Relaxed structures from a DFT study of NiCp2 adsorbed on hydroxylated α-Al2O3(0001), with 15.3 bridging OH per nm²

They can include metastable forms and reference structures, such as a clean host or a free molecule. Learned potentials proposed many of the starting structures, and made any amorphous part.

A slab (Al49C10H31NiO84, net moment 2 μB), relaxed in r2SCAN+rVV10 with the first 35 atoms held:
175
Lattice="12.5758 0 0 -6.2879 10.891 0 0 0 28" pbc="T T F"
Al 0.001 0 5
Al 8.085 1.556 5
Al 3.594 3.112 5
Al -0.897 4.668 5
Al 7.187 6.224 5
Al 2.696 7.78 5
Al -1.796 9.335 5
O 11.002 0.59 5.137
O 1.299 1.069 5.137
O 3.871 1.453 5.137
O 6.511 2.146 5.137
O 9.383 2.625 5.137
O -0.621 3.009 5.137
O 2.019 3.702 5.137
O 4.892 4.181 5.137
O 7.464 4.565 5.137
O -2.472 5.258 5.137
O 0.401 5.737 5.137
O 2.972 6.121 5.137
O 5.612 6.814 5.137
O -4.091 7.293 5.137
O -1.519 7.677 5.137
O 1.121 8.369 5.137
O 3.994 8.848 5.137
O 6.565 9.233 5.137
O -3.37 9.925 5.137
O -0.498 10.404 5.137
O 2.074 10.789 5.137
Al 5.391 1.038 6.002
Al 0.899 2.594 6.002
Al 8.984 4.149 6.002
Al 4.492 5.705 6.002
Al 0.001 7.261 6.002
Al -4.49 8.817 6.002
Al 3.594 10.373 6.002
Al 2.696 0.519 6.281
Al 10.78 2.075 6.281
Al 6.289 3.631 6.281
Al 1.797 5.187 6.28
Al -2.694 6.743 6.281
Al 5.391 8.299 6.281
Al 0.899 9.854 6.281
O 4.275 0.065 7.281
O 6.789 0.559 7.279
O 9.598 0.933 7.28
O -0.216 1.621 7.282
O 2.297 2.115 7.277
O 5.106 2.488 7.278
O 7.868 3.177 7.282
O 10.382 3.67 7.278
O 0.614 4.044 7.278
O 3.377 4.733 7.28
O 5.891 5.227 7.278
O 8.699 5.6 7.279
O -1.115 6.289 7.28
O 1.399 6.783 7.277
O 4.209 7.157 7.278
O 6.97 7.845 7.282
O -3.093 8.338 7.278
O -0.284 8.712 7.279
O 2.479 9.401 7.28
O 4.992 9.895 7.279
O -4.775 10.268 7.279
Al 3.595 3.11 8.149
Al -0.897 4.667 8.149
Al 2.697 7.778 8.148
Al 8.086 1.554 8.153
Al 7.188 6.222 8.152
Al -1.796 9.334 8.152
Al -6.287 10.889 8.152
Al 5.388 1.037 8.612
Al 0.895 2.593 8.611
Al 8.979 4.149 8.612
Al 4.49 5.705 8.61
Al -0.002 7.263 8.61
Al -4.494 8.818 8.612
Al 3.59 10.374 8.613
O 8.36 0.12 9.466
O 11.186 0.479 9.471
O 1.112 0.965 9.468
O 3.868 1.676 9.463
O 6.694 2.033 9.469
O 9.197 2.52 9.468
O -0.621 3.233 9.467
O 2.198 3.587 9.467
O 4.708 4.073 9.461
O 7.461 4.789 9.466
O -2.289 5.145 9.467
O 0.214 5.632 9.463
O 2.971 6.346 9.458
O 5.794 6.701 9.472
O 8.297 7.188 9.466
O -1.523 7.899 9.463
O 1.304 8.259 9.468
O 3.809 8.745 9.466
O 6.564 9.457 9.465
O -3.187 9.813 9.468
O -0.685 10.298 9.467
Al 2.696 0.518 10.388
Al 10.78 2.074 10.39
Al 6.289 3.628 10.39
Al 1.798 5.186 10.384
Al -2.697 6.741 10.386
Al 5.393 8.298 10.389
Al 0.898 9.852 10.392
Al 12.554 0.022 10.725
Al 8.062 1.575 10.725
Al 3.573 3.129 10.716
Al -0.919 4.687 10.717
Al 7.164 6.243 10.725
Al 2.676 7.797 10.714
Al -1.82 9.355 10.723
O 6.933 0.443 11.605
O 9.604 1.099 11.57
O -0.423 1.543 11.631
O 2.452 2.002 11.619
O 5.11 2.66 11.572
O 7.662 3.097 11.629
O -2.043 3.559 11.612
O 0.617 4.225 11.587
O 3.177 4.66 11.595
O 6.04 5.112 11.615
H 3.926 5.278 11.606
O 8.707 5.768 11.57
O -1.314 6.216 11.618
O 1.553 6.667 11.602
H -0.571 6.843 11.602
O 4.213 7.327 11.576
O 6.765 7.766 11.629
O -2.945 8.223 11.609
H 7.52 8.379 11.649
O -0.279 8.877 11.57
O 2.278 9.319 11.626
O 5.144 9.779 11.615
H 3.026 9.94 11.647
O -4.768 10.438 11.57
O -2.22 10.878 11.626
H 4.824 0.598 11.651
H 0.329 2.158 11.663
H 8.416 3.711 11.652
H 2.869 1.701 12.431
H -1.643 3.272 12.437
H 6.435 4.818 12.44
H 1.924 6.394 12.447
H -2.56 7.952 12.446
H 5.55 9.492 12.437
H 7.289 0.172 12.454
H 9.769 1.357 12.477
H 5.257 2.925 12.481
H 0.743 4.562 12.476
H 8.868 6.031 12.476
H 4.348 7.628 12.475
H -0.134 9.104 12.49
H -4.598 10.696 12.475
H -0.259 6.528 13.734
H 1.728 8.355 13.67
H 2.335 3.798 13.787
H 4.277 5.621 13.767
C 0.236 6.96 14.593
C 1.281 7.929 14.56
C 2.746 4.272 14.665
C 3.787 5.243 14.652
Ni 2.005 6.127 15.542
C 1.631 8.235 15.904
C 2.38 4.043 16.019
C 4.062 5.61 15.996
C -0.053 6.674 15.955
H 2.403 8.922 16.216
H -0.787 5.967 16.311
H 4.791 6.338 16.319
H 1.608 3.371 16.363
C 3.194 4.868 16.842
C 0.808 7.461 16.765
H 0.847 7.454 17.843
H 3.144 4.936 17.918

A slab (Al49C10H31NiO84, net moment 2 μB), relaxed in r2SCAN+rVV10 with the first 35 atoms held:
175
Lattice="12.5758 0 0 -6.2879 10.891 0 0 0 28" pbc="T T F"
Al 0.001 0 5
Al 8.085 1.556 5
Al 3.594 3.112 5
Al -0.897 4.668 5
Al 7.187 6.224 5
Al 2.696 7.78 5
Al -1.796 9.335 5
O 11.002 0.59 5.137
O 1.299 1.069 5.137
O 3.871 1.453 5.137
O 6.511 2.146 5.137
O 9.383 2.625 5.137
O -0.621 3.009 5.137
O 2.019 3.702 5.137
O 4.892 4.181 5.137
O 7.464 4.565 5.137
O -2.472 5.258 5.137
O 0.401 5.737 5.137
O 2.972 6.121 5.137
O 5.612 6.814 5.137
O -4.091 7.293 5.137
O -1.519 7.677 5.137
O 1.121 8.369 5.137
O 3.994 8.848 5.137
O 6.565 9.233 5.137
O -3.37 9.925 5.137
O -0.498 10.404 5.137
O 2.074 10.789 5.137
Al 5.391 1.038 6.002
Al 0.899 2.594 6.002
Al 8.984 4.149 6.002
Al 4.492 5.705 6.002
Al 0.001 7.261 6.002
Al -4.49 8.817 6.002
Al 3.594 10.373 6.002
Al 2.696 0.519 6.281
Al 10.78 2.075 6.281
Al 6.289 3.631 6.281
Al 1.798 5.187 6.281
Al -2.694 6.743 6.28
Al 5.39 8.299 6.281
Al 0.899 9.854 6.281
O 4.275 0.066 7.282
O 6.788 0.559 7.279
O 9.597 0.933 7.279
O -0.216 1.621 7.281
O 2.298 2.115 7.279
O 5.106 2.489 7.279
O 7.868 3.177 7.281
O 10.382 3.67 7.278
O 0.615 4.044 7.279
O 3.377 4.733 7.281
O 5.891 5.226 7.277
O 8.699 5.6 7.278
O -1.115 6.289 7.28
O 1.399 6.783 7.278
O 4.208 7.156 7.278
O 6.97 7.846 7.279
O -3.092 8.339 7.278
O -0.283 8.712 7.279
O 2.478 9.401 7.28
O 4.992 9.895 7.278
O -4.775 10.268 7.279
Al -0.897 4.666 8.149
Al 7.187 6.223 8.148
Al 0.001 -0.001 8.15
Al 8.085 1.554 8.152
Al 3.595 3.11 8.152
Al 2.696 7.778 8.151
Al -1.795 9.334 8.152
Al 5.387 1.038 8.614
Al 0.897 2.594 8.612
Al 8.979 4.149 8.611
Al 4.489 5.705 8.612
Al -0.002 7.262 8.611
Al -4.494 8.819 8.61
Al 3.589 10.374 8.612
O 8.359 0.121 9.465
O 11.185 0.479 9.468
O 1.112 0.965 9.467
O 3.869 1.676 9.466
O 6.694 2.034 9.47
O 9.197 2.521 9.467
O -0.623 3.232 9.464
O 2.203 3.589 9.468
O 4.705 4.074 9.466
O 7.461 4.788 9.464
O -2.289 5.144 9.467
O 0.215 5.631 9.464
O 2.971 6.345 9.464
O 5.796 6.703 9.464
O 8.298 7.186 9.46
O -1.522 7.9 9.461
O 1.304 8.257 9.468
O 3.806 8.744 9.465
O 6.564 9.457 9.463
O -3.188 9.814 9.469
O -0.685 10.299 9.469
Al 2.696 0.517 10.389
Al 10.779 2.074 10.387
Al 6.288 3.63 10.393
Al 1.8 5.185 10.387
Al -2.695 6.741 10.382
Al 5.389 8.298 10.383
Al 0.898 9.852 10.392
Al 12.553 0.022 10.72
Al 8.061 1.576 10.724
Al 3.573 3.132 10.724
Al -0.918 4.686 10.718
Al 7.168 6.24 10.715
Al 2.672 7.8 10.722
Al -1.819 9.354 10.724
O 6.934 0.445 11.61
O 9.604 1.101 11.568
O -0.423 1.543 11.629
O 2.449 1.999 11.613
H 0.329 2.158 11.648
O 5.113 2.659 11.573
O 7.665 3.1 11.628
O -2.043 3.559 11.614
H 8.416 3.718 11.636
O 0.622 4.21 11.567
O 3.169 4.654 11.627
O 6.032 5.119 11.597
O 8.709 5.774 11.57
O -1.311 6.215 11.613
O 1.546 6.667 11.608
H -0.559 6.833 11.617
O 4.214 7.326 11.57
O 6.768 7.77 11.617
O -2.955 8.223 11.595
H 7.523 8.385 11.634
O -0.28 8.875 11.568
O 2.271 9.32 11.629
O 5.14 9.78 11.608
O -4.773 10.438 11.575
O -2.222 10.872 11.634
H 4.822 0.592 11.658
H 3.923 5.268 11.65
H 3.023 9.936 11.651
H 7.312 0.16 12.445
H 2.851 1.717 12.439
H -1.641 3.268 12.436
H 1.932 6.389 12.442
H -2.608 7.941 12.443
H 5.536 9.497 12.436
H 9.772 1.354 12.475
H 5.283 2.91 12.481
H 0.798 4.464 12.473
H 6.356 4.867 12.466
H 8.872 6.027 12.48
H 4.363 7.59 12.478
H -0.116 9.096 12.485
H -4.621 10.726 12.474
H 6.88 6.85 13.629
H -1.508 6.683 13.806
H 8.105 4.449 13.952
H -2.787 9.031 14.274
C 7.066 6.342 14.567
C 7.715 5.083 14.738
C -1.796 7.082 14.771
C -2.47 8.312 15.018
Ni -3.705 6.648 15.713
C 6.727 6.831 15.859
C -1.582 6.447 16.026
C 7.775 4.805 16.13
H 6.238 7.77 16.07
H -1.104 5.491 16.177
C -2.671 8.431 16.419
H 8.226 3.934 16.583
C 7.165 5.883 16.823
H -3.173 9.245 16.92
C -2.121 7.28 17.043
H 7.069 5.974 17.894
H -2.13 7.066 18.1
